* NbRu$_{3}$Ni$_{2}$Al$_{4}$(0 1 0) slab (space group Amm2), 4.2 Å thick film: hybrid DFT (HSE06) calculated bandgap 0.0 eV
* Mg$_{6}$TeSe$_{5}$ (space group C2/m): HSE12 isotropic shear modulus μ (Hill approximation) 42.85 GPa, modulus of elasticity (Hill average) 104.9 GPa, highest Γ-point phonon frequency of the simulation cell 328.4 cm⁻¹, formation energy referenced to the Fm$\bar{3}$m phases of MgSe and MgTe 18.23 meV per atom, Voigt-Reuss-Hill Poisson ratio ν$_{VRH}$ 0.225, v$_{L}$ (polycrystal) 5.271 km s⁻¹
* Heusler TiCo2Al (space group Fm-3m), (110) surface, 4.1 Å film: DFT (r2SCAN) (remark: doubtful) N(E) within ~0.2 eV of E$_{F}$ 0.671 states/eV per atom, spin polarisation of the electronic states near the Fermi level -40.84 %, largest atomic spin magnetic moment 1.020 μ_B
* CaLaCo4Ge4 (space group P4/mmm), Y substituting for La, 1 in 4: DFT-PBEsol N(E) within ~0.4 eV of E$_{F}$ 0.700 states/eV per atom
* BeZn$_{2}$Te$_{3}$ (space group P3m1): DFT (r2SCAN) average volume per atom 27 Å³/atom
* MgAgInSe$_{3}$(0 1 0) slab (space group Cm), 4.2 Å thick film: optB88-vdW (remark: doubtful: it includes the strain energy of another functional's geometry) specific surface energy 0.4 J/m²
* NbAlC(1 1 0) slab (space group P4/nmm), 8.9 Å thick film: hybrid DFT (HSE06) work function 3.7 eV
* Zr$_{5}$Ta$_{3}$Co$_{2}$Ni$_{2}$ (space group Cm): SOGGA11 (remark: doubtful: it includes the strain energy of another functional's geometry) formation energy from the elements -0.2 eV per atom
* YbVO4 (space group I41/amd), (110) surface, 9.9 Å film: DFT-PBEsol (remark: doubtful) specific surface energy 0.7 J/m²
* ScAuZnAl(1 1 0) slab (space group F$\bar{4}$3m), 4.5 Å thick film: optB88-vdW (remark: doubtful: it includes the strain energy of another functional's geometry) specific surface energy 1.2 J/m²
* hexagonal CsVCl3 (space group P63/mmc), (10-10) surface, 12.4 Å film: DFT (r2SCAN) (remark: not the ground state) total magnetic moment per atom 0.6 Bohr magnetons per atom
* TaNb3Cr8 (space group P-4m2): DFT (r2SCAN) N(E) within ~0.4 eV of E$_{F}$ 1.013 states/eV per atom, formation energy referenced to the Fd$\bar{3}$m phases of TaCr$_{2}$ and NbCr$_{2}$ -0.253 meV per atom